First-principles data

SrZrN2 (space group R-3m); r²SCAN; mean atomic volume: 14.6 Å³/atom
Al4O5 (space group P2_1/c); r²SCAN; mean atomic volume: 9.8 Å³/atom